Formula & Symmetry & Functional & Calculated VBM–CBM gap [eV] \\
\hline
RuTi2S4 & C2/m, no. 12 & HSE06 & 0.00 \\